Simulation summary

1. amorphous SiO2 with 2.1 OSiMe3 and 2.1 OH per nm², Br atom (bonded to Hf; Br-Hf 2.50 Å; one of 2 alike) of intact adsorbed HfBr4, coverage 0.69 per nm²: r²SCAN+rVV10 (remark: one small patch, and a learned potential made the glass; the surface is metastable, as it has a lower form) perpendicular height above the outermost heavy atom of the adsorbate-free substrate 0.2 Å
2. a bilayer of GaSe-type GaInTe2 (Te-Ga-In-Te from the bottom) with its upper layer shifted 5/6 of the cell's long diagonal from AbbA AbbA stacking, sites lettered from the bottom, anions in capitals, AbbA BccB is at 1/3: r²SCAN+rVV10 (remark: not checked against measurements) stacking energy relative to AbbA BccB 59.10 meV per unit cell, van der Waals gap (distance between facing atomic planes) 3.935 Å, electrostatic potential offset between vacuum plateaus (top minus bottom) -212.0 mV
3. a-SiOₓ (x = 1.5, Si44O66 model), one triplet O2 molecule, at one cell's bottleneck, in a ring of 6 Si and 6 O atoms, centred 1.99 Å from the nearest atom of the undisturbed glass, closest contact O to O 2.37 Å: transition-state theory on r²SCAN+rVV10 (remark: not checked against measurements; the glass is a bond-switching model; the search can miss sites where the gas takes an electron or reacts; uncertain by an order of magnitude or more; a real film may be far more permeable) log₁₀[P/(mol m⁻¹ s⁻¹ Pa⁻¹)] (that cell, dilute gas, 25 °C) -34.5, log₁₀[P/(mol m⁻¹ s⁻¹ Pa⁻¹)] (that cell, dilute gas, 200 °C) -27.5, log₁₀[P/(mol m⁻¹ s⁻¹ Pa⁻¹)] (that cell, dilute gas, 400 °C) -23.8, log₁₀[P/(mol m⁻¹ s⁻¹ Pa⁻¹)] (that cell, dilute gas, 900 °C) -20.0
4. gas-phase ligand exchange Rh(Me-amd)(CO)2 + AlCl3 → RhCl(CO)2 + Al(Me-amd)Cl2, Me-amd: N,N'-dimethylacetamidinate: PBE0-D3(BJ)//ωB97X-D3(BJ) (remark: not checked against measurements) reaction enthalpy ΔHr (298 K) -26.3 kJ/mol
5. Si4O5N2/Si(001) interface, O vacancy with added 2 F (charge 0; 1.5 Å into the amorphous Si4O5N2 from the interface; nearest its centre are Si at 1.2 Å, F at 1.4 Å and O at 1.6 Å) in a stack: PBEsol on HSE06 geometries (remark: atoms' shifts narrowly missed their lab check; one small model of the interface) initial-state shift in the 2p binding energy of one silicon atom caused by the defect centered 1.2 Å away 0.11 eV, initial-state shift in the 1s binding energy of one oxygen atom caused by the defect centered 1.6 Å away -0.06 eV, initial-state shift in the 1s binding energy of one oxygen atom caused by the defect centered 1.7 Å away -0.01 eV, initial-state shift in the 1s binding energy of one nitrogen atom caused by the defect centered 2.3 Å away -0.11 eV, initial-state shift in the 2p binding energy of one silicon atom caused by the defect centered 2.9 Å away 0.11 eV, initial-state shift in the 2p binding energy of one silicon atom caused by the defect centered 3.0 Å away -0.03 eV
6. antipolar Pbca-ZrO2 with 12.5% of the host cations replaced by lanthanum and 3.12% of the oxygen sites left vacant to compensate, clamped to the polar phase's (111) plane at -2% biaxial strain, in its own lowest orientation, one quasi-random Zr28La4O62 cell: r²SCAN+rVV10 (remark: not checked against measurements) theoretical bandgap (counting any defect levels) 4.05 eV
7. hydroxylated (001) surface of anatase TiO2, bearing 4.7 terminal OH groups per square nanometre, reaction O-H* + (O)2Ti(NMe2)2* → (O)3Ti(NMe2)* + HNMe2 (later ligand exchange; following O-H* + Ti(NMe2)4 → O-Ti(NMe2)3* + HNMe2 and then O-H* + O-Ti(NMe2)3* → (O)2Ti(NMe2)2* + HNMe2; the grafted Ti is bonded to two O of the surface), 1.28 nm² cell: r²SCAN+rVV10 (remark: this method missed its lab check on barriers; a lower path may exist; the proton has already passed before the step; the starting fragment isn't quite the equation's) ΔE‡ (from an intermediate) 0.63 eV
8. ordered Ga0.25Al0.75P (space group P-43m, #215), substitutional germanium on the aluminum site, an ordered alloy: r²SCAN germanium Bader net charge at a total defect charge of +1 0.79 e
9. amorphous indium-zinc oxide (1:2 In:Zn), Zn atom (bonded to 4 O; 3.68 Å from the defect) at an O vacancy (charge 0; the missing O was bonded to 2 In and 2 Zn; nearest metals In at 1.8 Å, Zn at 1.8 Å, Zn at 2.5 Å, In at 2.7 Å and Zn at 3.1 Å): r²SCAN (remark: such values missed their lab check; a learned potential made the glass) ⁶⁷Zn NQCC (C_Q) 24.5 MHz, electric-field-gradient (EFG) asymmetry η 0.35
10. hydroxylated monoclinic HfO2(001), with 7.6 bridging OH per nm², C atom (bonded to 3 F and C; C-F 1.32 to 1.38 Å, C-C 1.56 Å) of intact adsorbed hexafluoroacetylacetone (enol), coverage 0.95 per nm²: r²SCAN ΔSCF on r²SCAN+rVV10 geometries (remark: not checked against measurements; at best metastable, as a reacted form is lower) C 1s binding energy shift relative to gas-phase Hhfac (C bonded to 3 F and C, at 1.32, 1.34, 1.35 and 1.54 Å from its heavy neighbors) -0.95 eV, initial-state part of the C 1s shift (relative to C bonded to 3 F and C in gaseous Hhfac, 1.32, 1.34, 1.35 and 1.54 Å from its heavy neighbours) 0.23 eV, final-state (screening) part of the C 1s shift (relative to C bonded to 3 F and C in gaseous Hhfac, 1.32, 1.34, 1.35 and 1.54 Å from its heavy neighbours) -1.18 eV
11. reaction Ru(acac)3* → Ru(acac)2* + acac* on Al-terminated RuAl(100) precovered with 2.5 CH3 per nm², 1.61 nm² cell, acac: acetylacetonate: RPBE//rev-vdW-DF2 (remark: any barrier to entering the layer is left out; DFT didn't follow the whole path) transition-state energy relative to the gas-phase reactant -0.41 eV
12. hydroxylated rutile SnO2(110), with 4.7 terminal OH and 4.7 bridging OH per nm², ordered monolayer of the aminosilane C22H49NSi (O-H* + R-SiMe2(NMe2) → O-SiMe2R* + HNMe2, R = octadecyl): BEEF-vdW on rev-vdW-DF2 geometries (remark: this kind of calculation missed its lab check; sensitive to the slab's thickness) energetically most favourable coverage on a per-molecule basis, of 2.33 and 3.11 2.33 molecules/nm²
13. SiH2F2 adsorbed on the Si/Ti termination of Ti5Si3(0001): RPBE//rev-vdW-DF2 (remark: the same calculation in rev-vdW-DF2 missed its lab check on binding energies; the program warned about an electronic state) free energy of adsorption with harmonic vibrational contributions at 200 °C and 10 Pa -0.25 eV, free energy of adsorption with harmonic vibrational contributions at 300 °C and 10 Pa 0.02 eV, free energy of adsorption with harmonic vibrational contributions at 400 °C and 10 Pa 0.28 eV
14. non-crystalline Ga2O3, Ga atom (bonded to 4 O; 2.99 Å from the defect) at interstitial H (charge -1; as H on metal; nearest metals Ga at 1.6 Å, Ga at 2.5 Å, Ga at 3.0 Å, Ga at 3.2 Å and Ga at 3.3 Å): r²SCAN (remark: not checked against measurements; a learned potential made the glass; usually not the lowest form at this charge; includes a lasting rearrangement of the glass; without the cell's charged background, about 0.2 eV higher per unit of positive charge; with the core hole its sign may differ) Ga 1s binding energy shift without final-state effects, relative to the Ga average in the defect-free film 0.10 eV, change in the atom's initial-state Ga 1s binding energy on introducing the defect -0.03 eV
15. gaseous Zn(iBu), name: isobutylzinc: G0W0@ωB97X-D3(BJ)//ωB97X-D3(BJ) (remark: not checked against measurements) vertical ionization energy from occupied level 7 (counted from the HOMO, degenerate levels as one) 13.7 eV, vertical ionization energy from occupied level 8 (counted from the HOMO, degenerate levels as one) 14.8 eV, vertical ionization energy from occupied level 9 (counted from the HOMO, degenerate levels as one) 14.9 eV, vertical ionization energy from occupied level 10 (counted from the HOMO, degenerate levels as one) 15.7 eV, vertical ionization energy from occupied level 11 (counted from the HOMO, degenerate levels as one) 16.4 eV, vertical ionization energy from occupied level 12 (counted from the HOMO, degenerate levels as one) 16.5 eV
16. SiO2 on the Si3N4 substrate, Si atom (bonded to 1 O at 1.65 Å, 2 N at 1.72 to 1.73 Å and 1 Si at 2.30 Å; 1.4 Å from the defect's centre; 1.2 Å into the amorphous Si3N4 from the interface) at an O vacancy (charge 0; 0.2 Å into the amorphous SiO2 from the interface) in a stack: r²SCAN ΔSCF on HSE06 geometries (remark: atoms' shifts narrowly missed their lab check; one small model of the interface; the frozen core made Si's shifts 12% too large in test molecules) XPS binding-energy shift of Si 2p from the same atom's defect-free value -0.77 eV
17. grain-boundary diffusion of B in the fcc Ir Σ5 (001) twist boundary: RPBE (remark: the same calculation in r2SCAN missed its lab check) interstitial B migration energy along [-130] 1.65 eV
18. interstitial hydrogen near the interface between SiO2 and Ge(001), 7.2 Å into the Ge from interface 2, bonded to 2 Ge at charge +1, bonded to 1 Ge at charge -1: HSE (remark: one site in one model; this method missed its lab check) isotropic HFCC (73Ge) of the atom with the largest spin population, charge state 0 -100.5 MHz
19. O_i point defect near the interface of a-HfO2 on a-Al2O3, 5.8 Å into the amorphous HfO2 from interface 1, bonded to 3 Hf + 1 O at charge +2, bonded to 4 Hf at charge -2: HSE (remark: one site in one model; this method missed its lab check) isotropic HFCC (17O) of the atom with the largest spin population, charge state +1 -54.1 MHz
20. amorphous indium-gallium oxide (1:5 In:Ga), Ga atom (bonded to 4 O at 1.83 to 1.97 Å), defect-free, quenched sample 7: r²SCAN (remark: such values missed their lab check; a learned potential made the glass; the sign means little, as η is near 1) ⁷¹Ga C_Q 12.9 MHz, electric-field-gradient (EFG) asymmetry η 0.93
21. hydroxylated monoclinic ZrO2(001), with 7.5 bridging OH per nm², C atom (in C9H24N3Zr; bonded to 3 H and C; one of 3 alike) of the adsorbed product of the step O-H* + Zr(NEtMe)4 → O-Zr(NEtMe)3* + HNEtMe, coverage 0.93 per nm²: r²SCAN+rVV10 (remark: the product may have lower forms) bond distance R(C–H) 1.09 Å, C-C bond distance 1.53 Å, perpendicular height above the outermost heavy atom of the adsorbate-free substrate 2.7 Å
22. V_O–H complex near the Al2O3/4H-SiC(0001) interface, 0.8 Å into the amorphous Al2O3 from interface 1, the Si face, (0001), of 4H-SiC against Al2O3: r²SCAN (remark: one site in one model; not checked against measurements) H binding energy at fixed charge state q = +1 (free-atom reference, positive = bound) 3.88 eV
23. gaseous Ru(cyclo[C(CH2)CHCHCHCH])(MeCp): ωB97X-D3(BJ) electric dipole moment 0.42 D
24. low-density a-InGaZnO4 (ρ = 5.53 g/cm³), Ga atom (neighbours O at 1.82, 1.83 and 1.87 Å; H at 1.64 Å; nearest metal Ga at 3.11 Å; 1.64 Å from the defect) at an O vacancy holding two H (charge 0; as two H on metals; the missing O was bonded to 3 In and 1 Ga; nearest metals Ga at 1.9 Å, In at 2.3 Å, In at 2.4 Å, In at 2.8 Å and Zn at 3.3 Å): LAK ΔSCF on r²SCAN geometries (remark: not checked against measurements; a learned potential made the glass; includes a lasting rearrangement of the glass) core-electron binding energy shift ΔCEBE of Ga 2p from the Ga mean in the defect-free film -0.12 eV